Crystal, Theory, Newly formed Ir–Si bond distance in product 1 [angstrom], Mayer bond order (MBO) of the newly formed Ir–Si bond in the first product, q_Hirshfeld(Ir) in product 1 [e], Interatomic distance R(Si-Cl) of the newly created bond in the second product [angstrom], Mayer bond order (MBO) of the newly formed Si–Cl bond in the second product, q_Hirshfeld(Si) in product 2 [e]
reaction IrCl(CO)3(g) + Si2H6(g) → Ir(SiH3)(CO)3(g) + SiH3Cl(g), ωB97X-D3(BJ), 2.44, 0.73, -0.10, 2.05, 1.13, 0.34